Simulation summary

crystal & system & functional & remark & result \\
\hline
H interstitial in amorphous In-Ga-O (In:Ga = 3:1) & Fermi energy at EC, chemical potential set by ½H2 & DFT-r2SCAN & a learned potential made the glass; not checked against measurements; some of its traps are shallow in r2SCAN, and may ionise in a larger cell & standard deviation over sites of the formation energy (charge -1) 0.47 eV; standard deviation over sites of the formation energy (charge -1, counting only the hydride at -1) 0.32 eV \\
interstitial H in amorphous In-Ga-Zn-O with an In:Ga:Zn atomic ratio of 2:1:3 & Fermi energy at EC, chemical potential set by ½H2 & HSE06 (relaxed in HSE06) & a learned potential made the glass; not checked against measurements; some of its traps are shallow in r2SCAN, and may ionise in a larger cell & standard deviation over sites of the formation energy (charge -1) 0.43 eV \\